Simulation summary

H2KRb (R-3m)
functional: PBE+D3(BJ)
remark: doubtful
hole mass (harmonic mean over directions): 1.036 m_e

TiSn2S3Se3 (P3m1), Ga substituting for Sn (site 2 of 2), 1 in 8
functional: PBE+D3(BJ)
substitution energy: 0.33 eV

HfSTe, point defect S_Te[0] in a sheet, in-plane strain εxx = εyy = +2%, 36 atoms per cell, elemental reference states
functional: MACE-MPA-0 (machine-learned potential)
formation energy: -0.96 eV

molybdenite (MoS2) (P6_3/mmc), point defect V_Mo[0], cell size N_atoms = 24
functional: r²SCAN+rVV10
remark: doubtful: the moment doesn't fit the electron count, so bands are partly filled on this k-mesh
net spin moment of the cell: 1.896 μB
largest spin moment on one atom: 0.221 μB